Simulation summary

At the DFT-PBEsol level, Fe₅Pd₂Pt₂ (C2/m) shows a ⟨d_NN⟩ (Fe site, 12-fold coordination) of 2.627 Å.